Computed values

r2SCAN meta-GGA predicts that Ta3V3N10 (Amm2, #38) (+0.5% (001) biaxial strain) (remark: doubtful) has a conduction-band effective mass of 0.74 m_e. HSE12s+SOC predicts that RuSb4 (C222_1, #20) has a conduction-band effective mass of 0.44 m_e. DFT (PBEsol) predicts that Hg2Zn3S4Se (I-4m2, #119) has a conduction-band effective mass of 0.07 m_e. mBJ predicts that LaZrNO2 (Pmma, #51) has a conduction-band effective mass of 1.56 m_e. DFT (PBEsol) predicts that GaAl4As4Sb (Imm2, #44) (-1.5% (001) biaxial strain) (remark: doubtful) has a conduction-band effective mass of 0.14 m_e. r2SCAN+D3(BJ) predicts that C2H7N3O2 (P-1, #2) (-2.4% (010) biaxial strain) has a conduction-band effective mass of 3.25 m_e. r2SCAN+rVV10 gives CoAsO4 (C2/m, #12) a conduction-band effective mass of 1.08 m_e. DFT (PBEsol) gives Sr2Ca2MgCdP4 (Cm, #8) a conduction-band effective mass of 0.35 m_e. r2SCAN meta-GGA predicts that Al6AsP5 (Cm) (-2% uniaxial strain along [001]) has a conduction-band effective mass of 0.33 m_e. AK13 predicts that CaHfN2O8 (P-3, #147) (remark: doubtful) has a conduction-band effective mass of 3.30 m_e. PBEsol+D3(BJ) predicts that C6H4S4 (P2_1/c, #14) (pressurized to 3 GPa) (remark: doubtful) has a conduction-band effective mass of 1.09 m_e. r2SCAN+D4 predicts that C18H14N2S4 (P2_1/c, #14) (-1% (100) biaxial strain) (remark: doubtful: the result may have an error that comes from the set-up or the analysis) has a conduction-band effective mass of 2.25 m_e. DFT (PBEsol) predicts that AgAlO2 (P63/mmc) (+2.25% shear strain between [0001] and [11-20]) has a conduction-band effective mass of 0.49 m_e. HISS predicts that C10H4Br4N2 (Cc, #9) (pressurized to 2 GPa) has a conduction-band effective mass of 2.36 m_e. r2SCAN+D3(BJ) gives C9H9ClN2O2 (P-1, #2) (+2.4% (001) biaxial strain, out-of-plane dimension fixed) (remark: doubtful) a conduction-band effective mass of 2.90 m_e. HSE06 hybrid DFT predicts that BaAg2SiO3Se (Cmm2) (-1% biaxial strain in the (100) plane) has a conduction-band effective mass of 0.34 m_e.